monoclinic Sn5S3Se7 (Cm, monoclinic), +1.2% shear strain between [010] and [100] by PBE+D3(BJ) (remark: doubtful: the k-points may have missed a band edge, or a crossing of bands) → theoretical band gap 0.59 eV
MnCoF4 (Cmm2), -1.6% uniaxial strain along [010] by MACE-MPA-0 (machine-learned potential) → E(ε) − E(0) 1.443 meV/atom, stress along the uniaxial loading direction (positive for tension) -2.191 GPa
trigonal Bi7AsSe4 (P3m1, trigonal) by GFN1-xTB (tight binding) → lowest zone-center optical phonon frequency (negative if imaginary) 20.59 cm^-1
SnBiSbS4, sheet by HSE06@PBE → theoretical band gap 1.01 eV
In3N2P (Cm) by MS2 → mean atomic volume 18.6 Å3/atom
tetragonal TiNbO4 (P-4m2, tetragonal), at 1.5 GPa by r²SCAN → mean atomic volume 10.2 Å3/atom
orthorhombic RbV2O5 (Pmmn, orthorhombic) by PBEsol → largest local spin magnetic moment μ_spin 0.538 μB
In3AlB2N6 (Cm), at 5 GPa by PBE0@PBE → theoretical minimum direct band gap 2.472 eV
Na2AlBC2 (P-6m2) by PBEsol → mean atomic volume 12.5 Å3/atom
hexagonal yttrium chloride (P6_3/m, hexagonal) by PBEsol (remark: without LO-TO splitting) → highest Γ-point phonon frequency 268 cm^-1
CdZnS2 (P3m1) by PBEsol → relative total energy (R3m phase taken as zero) 0.95 meV/atom
HfTiS4, atomically thin sheet, +1% biaxial strain in its plane by PBE → mean distance to the closest neighbouring atom 2.477 Å, vertical distance between the top and bottom atoms 2.873 Å, d_min(Hf–first shell) 2.545 Å, longest Hf bond length in the first coordination shell 2.548 Å
AgCu3O2 (Cmce) by CHGNet 0.3.0 (machine-learned potential) → mean atomic volume 14.4 Å3/atom
tetragonal Co2Ag (I4/mcm, tetragonal) by PBEsol → net magnetic moment μ 1.17 Bohr magnetons per atom
MgCdCu4O6 (Cm) by PBEsol → net magnetic moment μ 0.00 Bohr magnetons per atom
orthorhombic YScBN3 (Imm2, orthorhombic) by r²SCAN → effective mass of electrons 0.43 m0